crystal  space group  system  method  remark  computed band gap [eV]  experimental value
Li2ZnSiSeSTe2  P1  -  HSE06  -  2.39  -
AlGaPSb  Pm  -  HSE12  -  0.96  -
MgYAuCu  -  (110) film, about 7 Å thick  HISS+SOC  -  0.00  -
LuCl2Br  C2/m  -  HSE06+D3(BJ)  -  5.62  -
Co4PdNi  Amm2  (010) surface, 3.8 Å film  HSE06  -  0.00  -
GdNi4As2  P42/mnm  -  HSE06  -  0.00  -
(001) K2HgTe2 surface  C2/m  8.4 Å film  HSE06  -  2.64  -
(100) BaPtZn3 surface  I4mm  6.6 Å film  HSE06  -  0.00  -
(001) ScInZnSe3 surface  P2_1/m  9.7 Å film  r2SCAN  -  1.54  -
(110) CsCl-type VTc surface  -  6.3 Å film  PBEsol  -  0.00  -
cobalt phosphosulfide (CoPS)  P2_1/c  (010)-oriented surface, 13.4 Å film  r2SCAN+rVV10  -  0.25  bulk CoPS (pyrite-type derivative, tetragonal): band gap 0.4 eV (298 K)
Pd3In  P63/mmc  (0001) surface, 6.8 Å film  HISS  -  0.00  -
(110) Ta4Mn surface  I4/m  10.2 Å film  HSE06  -  0.00  -
Pt3Pd7  C2/m  -  r2SCAN  -  0.00  -
(10-10) ZrNiGe surface  P6_3mc  10.6 Å film  HSE06  -  0.00  -
La2Y2LuP5  C2/m  -  SCAN  -  0.00  -
AuCuZn2  Pmmn  -  HSE06  -  0.00  -
BaZrNb2O8  P-3m1  -  HSE06  -  5.62  -
(11-20) PtNiAgAl3 surface  P3m1  5.8 Å film  r2SCAN  -  0.00  -
(100) KScRu2O6 surface  Imm2  11.3 Å film  HSE06  doubtful  0.73  -
Ca3Pd2As4  C2/m  -  optB88-vdW  -  0.00  -
(110) CsCl-type YAl surface  -  7.6 Å film  HSE06  -  0.00  -
Ti2PSe2  R-3m  atomically thin sheet, 3 layers  rVV10  -  0.00  -
La2AgF8  C2/m  -  HSE06  -  0.00  -
(100) Ba2HgAsBi surface  Cmc2_1  9.5 Å film  HSE06  -  0.63  -
(100) SrAuCuGe2 surface  I-4m2  6.5 Å film  HSE06  -  0.00  -
(101) VSn surface  I4/mmm  12.4 Å film  PBEsol  -  0.00  -
Rb2SSe2  Cmc21  -  r2SCAN  -  1.20  -
TiNb2Ru3  P4/mmm  (110) surface, 6.4 Å film  HSE06  -  0.00  -
(11-20) AuCuSnBi surface  P3m1  4.4 Å film  LDA  -  0.00  -
NiCu3  P4/mmm  -  LDA  -  0.00  Cu0.75Ni0.25 (alloy, Fm-3m): band gap 0 eV (metallic, no gap)
Rb2VSe5  C2  (001) surface, 14.8 Å film  HISS  not the ground state  0.51  -